Simulation summary

rigid-ion Morse (force field) gives Ca2 O4 Ti1 (I4/mmm) a V/N of 12.4 Å³ per atom.
DFT (PBEsol) predicts that Co5 Pt4 Ti1 (P4/mmm) has a V/N of 12.9 Å³ per atom.
DFT (PBEsol) gives Si5 Sn1 (P2/c) (remark: doubtful: the gap is so narrow that the bands may be crossed or inverted) a calculated energy band gap of 0.14 eV.
MACE-MPA-0 (machine-learned potential) predicts that Si1 Ta1 Ti1 (P4/nmm) has a V/N of 16.6 Å³ per atom.
DFT (LDA) gives Ge2 Hf1 Pt4 Si2 Zr2 (Immm) (remark: doubtful: it includes the strain energy of another functional's geometry) a ΔHf of -0.96 eV/atom.
hybrid DFT (HSE06) gives Au1 Na1 O4 Sr2 (P4/mmm) a ΔHf of -1.82 eV/atom.
r2SCAN+D3(BJ) gives Br1 Cl3 Sn1 (Pmn2_1) (2 GPa) a hole effective mass (harmonic mean over directions) of 1.522 m0.
PET-OMAD-S (machine-learned potential) gives Ag1 Bi1 Sr2 (Fm-3m) (remark: without LO-TO splitting) a top zone-centre optical mode of 114 cm^-1.
B1WC gives Br4 C2 (P2_1/c) (2 GPa) a calculated energy band gap of 4.34 eV.
DFT (r2SCAN) gives Ag2AlFeCl6I2 (P1) (spins alternating (010) planes) a calculated lowest direct bandgap of 1.394 eV.
AM05 gives Al1 Cu1 Hf4 (P4/mmm) (in the unit cell of Ti4CuAl) an electronic DOS in a window of about ±0.2 eV centered on the Fermi energy of 0.681 states/eV per atom.
PET-OMat-S (machine-learned potential) predicts that Co2 Mn2 Ni3 Pt1 (C2/m) (remark: not the ground state) has a V/N of 12.1 Å³ per atom.
PET-OMat-S (machine-learned potential) predicts that Sc3Zr3MnSb2 (P-62m) (at 1 GPa) has a V/N of 21.7 Å³ per atom.
In the lab, TlNiF3 (6H, P63/mmc) shows a saturation moment per atom of 0.084 μB (77 K). r2SCAN+SOC predicts that cubic perovskite TlNiF3 (remark: not the ground state) has a net spin moment of 0.40 Bohr magnetons per atom.
In experiments on unstrained Ga1 In1 O3 (β-Ga2O3 type, C2/m), the band gap is 3.3 eV (approximate). HSE06+D3 predicts that Ga1 In1 O3 (Cmc2_1) (biaxial ε∥ = -1%, (010) plane) has a calculated lowest direct bandgap of 3.641 eV, a strain energy Es of 2.254 meV/atom and an average in-plane normal stress (+ tensile, − compressive) of -2.793 GPa.
DFT (r2SCAN) gives Pu2Pt2Sn (P4/mbm) a ΔHf of -1.02 eV/atom.